{"compound": "Zr2Cu6Be11", "space_group": "R3m, no. 160", "method": "r²SCAN", "density [g/cm³]": 5.41, "energy above competing phases [meV/atom]": 33, "cohesive energy [eV/atom]": 4.21, "states at Fermi level [per eV per atom]": 0.41}
{"compound": "Rb2O2", "space_group": "Immm", "method": "r²SCAN", "density [g/cm³]": 3.81, "energy above competing phases [meV/atom]": -93, "cohesive energy [eV/atom]": 2.92, "expt.": "density = 3.65 g/cm³ (orthorhombic)"}
{"compound": "NaIO3", "space_group": "Cc", "method": "r2SCAN+rVV10", "density [g/cm³]": 4.28, "cohesive energy [eV/atom]": 3.20, "expt.": "NaIO3 (orthorhombic, Pnma): density = 4.277 g/cm³ (290.65 K)"}
{"compound": "BaMg2P2", "space_group": "P-3m1, no. 164", "method": "rev-vdW-DF2", "density [g/cm³]": 3.31, "energy above competing phases [meV/atom]": -115}
{"compound": "copper aluminum disulfide", "space_group": "Pnma, no. 62", "method": "GGA-PBE", "density [g/cm³]": 2.93, "energy above competing phases [meV/atom]": 62, "cohesive energy [eV/atom]": 4.02, "expt.": "CuAlS2 (chalcopyrite, I-42d): density = 3.47 g/cm³"}
{"compound": "EuPt5H3", "space_group": "P6mm", "method": "r²SCAN", "density [g/cm³]": 14.89, "energy above competing phases [meV/atom]": 97, "cohesive energy [eV/atom]": 4.52, "states at Fermi level [per eV per atom]": 0.61}
{"compound": "ordered Cs0.25Li0.75N3", "space_group": "C2, no. 5", "method": "r²SCAN", "density [g/cm³]": 2.17, "energy above competing phases [meV/atom]": 85, "cohesive energy [eV/atom]": 4.05}
{"compound": "Fe2BP3O12", "space_group": "P63/m", "method": "r2SCAN+U", "density [g/cm³]": 3.25, "energy above competing phases [meV/atom]": -3, "expt.": "density = 3.263 g/cm³ (hexagonal, single crystal, calculated from X-ray cell)"}
{"compound": "La6Ni6P17", "space_group": "I-43m, no. 217", "method": "r²SCAN", "density [g/cm³]": 5.37, "energy above competing phases [meV/atom]": -23, "cohesive energy [eV/atom]": 4.80, "states at Fermi level [per eV per atom]": 0.21}
{"compound": "URuGe", "space_group": "Pnma", "method": "r²SCAN", "density [g/cm³]": 12.12, "energy above competing phases [meV/atom]": 14, "cohesive energy [eV/atom]": 5.76, "states at Fermi level [per eV per atom]": 0.53}
{"compound": "KCdInSb2", "space_group": "I-4m2, no. 119", "method": "HSEsol", "density [g/cm³]": 5.29, "energy above competing phases [meV/atom]": 64}
{"compound": "CoPdF6", "space_group": "R-3, no. 148", "method": "r2SCAN+U", "density [g/cm³]": 4.80, "energy above competing phases [meV/atom]": -33}
{"compound": "Cs2MnMoF6", "space_group": "P2/c, no. 13", "method": "r2SCAN+U", "density [g/cm³]": 4.36, "energy above competing phases [meV/atom]": 172}
{"compound": "FeIr2B", "space_group": "Pnma, no. 62", "method": "r²SCAN", "density [g/cm³]": 15.83, "energy above competing phases [meV/atom]": 108, "cohesive energy [eV/atom]": 6.40, "states at Fermi level [per eV per atom]": 0.56}
{"compound": "potassium niobate", "space_group": "Pm-3m, no. 221", "method": "r²SCAN", "density [g/cm³]": 4.68, "energy above competing phases [meV/atom]": 9, "cohesive energy [eV/atom]": 5.91, "expt.": "density = 4.634 g/cm³ (cubic perovskite, calculated from crystal structure)"}
{"compound": "PdBrCl", "space_group": "P3m1, no. 156", "method": "r2SCAN+rVV10", "density [g/cm³]": 4.83, "energy above competing phases [meV/atom]": 24, "cohesive energy [eV/atom]": 2.94}